DFT results

Compound	Space group	Theory	Result
Zr5AlPb2	I4/mcm	DFT (r2SCAN)	spontaneous magnetization 0.047 T; spin polarization of the density of states at the Fermi level -32 %
Ce6PuO12	R-3	r²SCAN+U	spontaneous magnetization 0.31 T; spin polarization of the density of states at the Fermi level 100 %
TaVMn2Fe2Ge2	P-4m2	DFT (r2SCAN)	spontaneous magnetization 0.89 T; spin polarization of the density of states at the Fermi level -21 %
Na2TlTiCl6	P1	r²SCAN+U+rVV10	spontaneous magnetization 0.045 T
YU2N2S3	I4/mmm	DFT (r2SCAN)	spontaneous magnetization 0.22 T; spin polarization of the density of states at the Fermi level 94 %
Ni9SbAs2	P4/mmm	DFT (r2SCAN)	spontaneous magnetization 0.27 T; spin polarization of the density of states at the Fermi level -25 %
Eu2PtSi3	P6/mmm	DFT (r2SCAN)	spontaneous magnetization 0.63 T; spin polarization of the density of states at the Fermi level 60 %
NbV2O7	Pa-3	r²SCAN+U	spontaneous magnetization 0.070 T; spin polarization of the density of states at the Fermi level 99 %